Simulation summary

At the transition-state theory on optB88-vdW//r²SCAN+rVV10 level, the reaction OH* + HexSH → C6H13S* + H2O (HexSH = hexanethiol) on methylated amorphous SiO2 with 2.8 Si-CH3/nm² and 1.4 OH/nm² (model of SiOCH) (at a gas pressure of 10 Pa, in a 1.45 nm² simulation cell) (remark: r2SCAN+rVV10 missed its lab check on sticking probabilities; one patch of a glass that a learned potential made; the slab may have a lower form) shows an activation energy of the reaction from the adsorbed state, from the local Arrhenius slope at 250 °C of 1.74 eV, a log10 of the forward rate constant from the adsorbed state (s⁻¹) at 250 °C of -4.9, a log10 k_r (reverse reaction, k_r in s⁻¹) at 250 °C of 2.7 and a log10 of the reactive sticking probability at 250 °C of -12.9.
According to transition-state theory on rev-vdW-DF2//r²SCAN+rVV10, the reaction N-H* + MoO2Cl2 → N-MoO2Cl* + HCl at a full inhibitor layer of 2,2,6,6-tetramethyl-3,5-heptanedione (enol) (bound by Hthd + NH2* → C11H19O2* + NH3; 1.7 per nm²), less one molecule per cell, on amorphous Si3N4 surface with 4.3 NH2 nm⁻² and 4.3 NH nm⁻² (at a gas pressure of 10 Pa, in a 1.16 nm² simulation cell) (remark: not checked against measurements; its edge-sharing tetrahedra may be unusually reactive; one patch of a glass that a learned potential made; the reference layer relaxed to a lower form; the slab has a lower form; with estimated vibrations) has an activation energy of the reaction from the adsorbed state, from the local Arrhenius slope at 400 °C of 1.01 eV, a log10 of the forward rate constant from the adsorbed state (s⁻¹) at 400 °C of 5.6, a log10 k_r (reverse reaction, k_r in s⁻¹) at 400 °C of 10.3, an E_a,des of the gaseous product at 400 °C (Arrhenius) of 0.37 eV, a log10(k_des/s⁻¹) of the gaseous product at 400 °C of 12.3 and a log10 of the reactive sticking probability at 400 °C of -4.7.